{"compound": "monoclinic In2CuNi", "space_group": "P2/m", "method": "DFT (PBEsol)", "average of the 10 shortest interatomic distances from the Cu site [Å]": 2.646}
{"compound": "Co3InPbS2", "space_group": "R-3m", "system": "-4.5% biaxial strain in the (0001) plane", "method": "PET-OMat-S (machine-learned potential)", "E_strain [meV/atom]": 42.71, "⟨σ∥⟩ (tension positive) [GPa]": -10.34}